DFT results

| compound | space group | system | method | remark | result |
|---|---|---|---|---|---|
| Al4 Cu2 Ni1 Pt1 | Pmm2, No. 25 | - | revPBE | - | near-Fermi-level density of states (DOS, window half-width ≈ 0.4 eV) 0.261 states/eV per atom |
| Ag2 H4 Pt1 | I4/mmm, No. 139 | - | PBEsol | - | near-Fermi-level density of states (DOS, window half-width ≈ 0.4 eV) 0.052 states/eV per atom |
| Al2 Cu1 Pt1 | P4/mmm, No. 123 | - | PBEsol | - | near-Fermi-level density of states (DOS, window half-width ≈ 0.4 eV) 0.252 states/eV per atom; isotropic shear modulus μ (Hill approximation) 49.85 GPa; VRH Young's modulus 136.1 GPa; single-crystal elastic constant C11 258.9 GPa; single-crystal elastic constant C12 86.17 GPa; single-crystal elastic constant C13 159.6 GPa |
| Al3 Ga1 Ni4 | P4/mmm, No. 123 | - | PBEsol | - | near-Fermi-level density of states (DOS, window half-width ≈ 0.4 eV) 0.425 states/eV per atom |
| Hf1 Nb1 S4 | P-3m1, No. 164 | neutral vacancy on the Hf sublattice, supercell of 24 atoms | LDA | - | near-Fermi-level density of states (DOS, window half-width ≈ 0.4 eV) 0.676 states/eV per atom |
| HfTiN2 | P4/mmm | under +2% of biaxial strain in the (001) plane | PBE | - | near-Fermi-level density of states (DOS, window half-width ≈ 0.4 eV) 0.416 states/eV per atom |
| As1 Cu3 Se4 | I-42m, No. 121 | substitutional Zn on the Cu site (site 1 of 2), 1 out of 12 | LAK | - | near-Fermi-level density of states (DOS, window half-width ≈ 0.4 eV) 0.317 states/eV per atom |
| GeSi4C4Sn | R3m | B substituting for C (site 3 of 4), 25% B | r2SCAN | - | near-Fermi-level density of states (DOS, window half-width ≈ 0.4 eV) 0.112 states/eV per atom |
| As2 Hf3 S3 | P-62m, No. 189 | - | PBE | doubtful: the average over energy may be far from the value at the Fermi level itself, and can even change the other way | near-Fermi-level density of states (DOS, window half-width ≈ 0.4 eV) 0.175 states/eV per atom |
| LaHg2 | P6/mmm | neutral Hg vacancy, 36-atom cell | PBEsol | - | near-Fermi-level density of states (DOS, window half-width ≈ 0.4 eV) 0.730 states/eV per atom |
| Co4 Nb1 Ti1 | F-43m, No. 216 | neutral vacancy on the Nb sublattice, supercell of 24 atoms | r2SCAN | - | near-Fermi-level density of states (DOS, window half-width ≈ 0.4 eV) 1.116 states/eV per atom; spin polarization P close to the Fermi level -24.72 %; total spin moment m$_s$ of the cell 18.41 μB; largest on-site spin moment 1.471 μB |
| C2 Mo3 N2 Ti1 | P-3m1, No. 164 | - | LDA | - | near-Fermi-level density of states (DOS, window half-width ≈ 0.4 eV) 0.372 states/eV per atom |
| C1 N1 Zr2 | R-3m, No. 166 | substitutional Hf on the Zr site, x_Hf = 7.14% | PBE | - | near-Fermi-level density of states (DOS, window half-width ≈ 0.4 eV) 0.253 states/eV per atom |
| Si4 Ta2 Ti1 W1 | Pmm2, No. 25 | neutral vacancy on the Ta sublattice (next to 6 Si, 2 Ta and 4 W), supercell of 32 atoms | r2SCAN | - | near-Fermi-level density of states (DOS, window half-width ≈ 0.4 eV) 0.500 states/eV per atom |
| Cu1 Sb1 Ti1 | P6$_3$/mmc, No. 194 | substitutional Zr on the Ti site, 1 out of 12 | PBE | - | near-Fermi-level density of states (DOS, window half-width ≈ 0.4 eV) 0.951 states/eV per atom |
| Au6 Cu1 | R-3m, No. 166 | neutral Au on the Cu site, supercell of 28 atoms | PBE | - | near-Fermi-level density of states (DOS, window half-width ≈ 0.4 eV) 0.288 states/eV per atom |